a-InGaZnO (In:Ga:Zn = 5:1:3), O atom (bonded to 1 In, 2 Ga and 1 Zn; 3.33 Å from the defect) at interstitial H (charge -1; as H on metal; nearest metals Zn at 1.7 Å, Zn at 1.9 Å, In at 2.3 Å, Ga at 2.4 Å and Zn at 3.1 Å); r²SCAN (remark: not checked against measurements; a learned potential made the glass; usually not the lowest form at this charge; without the cell's charged background, about 0.2 eV higher per unit of positive charge; with the core hole its sign may differ); initial-state O 1s binding-energy shift (relative to its element's mean in the defect-free film) 0.02 eV; initial-state O 1s binding-energy shift (relative to the same atom without the defect) 0.54 eV
reaction Co(iPr-amd)* → Co(CH3CH(CH3)NC(CH2)NCH(CH3)CH3)* + H* on Co/Si-terminated CoSi2(110), iPr-amd: N,N'-diisopropylacetamidinate; RPBE//rev-vdW-DF2 (remark: a much lower path may exist); activation barrier from the adsorbed reactant 1.98 eV